DFT results

rhombohedral Bi2P2S3 (space group R-3m, No. 166) / r2SCAN / electronic density of states near the Fermi level (within about 0.2 eV) 0.261 states/eV per atom